antiperovskite La3InO (Pm-3m) (+2.25% uniaxial strain along [110], other dimensions held) was studied in r2SCAN, where its density of states within about 0.2 eV of the Fermi level equals 0.607 states/eV per atom, its energy relative to the unstrained cell equals 4.944 meV/atom and its uniaxial stress, positive in tension equals 2.566 GPa.
La2AgMg (Amm2) was studied in PBEsol+SOC (remark: doubtful), where its density of states within about 0.2 eV of the Fermi level equals 0.938 states/eV per atom.
Within v2-sregTM, Sn4SiGe3 (R3m) is found to have a density of states within about 0.2 eV of the Fermi level of 0.108 states/eV per atom.
WReS3Te (P3m1) was studied in r2SCAN+rVV10, where its density of states within about 0.2 eV of the Fermi level equals 0.379 states/eV per atom.